gaseous RuCpMe(CO)2, name: dicarbonyl(cyclopentadienyl)(methyl)ruthenium / binary-encounter-Bethe (BEB) theory on Hartree-Fock orbitals with an ωB97M-V threshold (remark: not checked against measurements; Hartree-Fock's electronic state may differ from DFT's) / electron-impact ionization rate coefficient (Maxwellian electrons, kT = 2 eV) 7e-16 m³/s / electron-impact ionization rate coefficient (Maxwellian electrons, kT = 3 eV) 4.9e-15 m³/s / electron-impact ionization rate coefficient (Maxwellian electrons, kT = 5 eV) 2.9e-14 m³/s / electron-impact ionization rate coefficient (Maxwellian electrons, kT = 10 eV) 1.5e-13 m³/s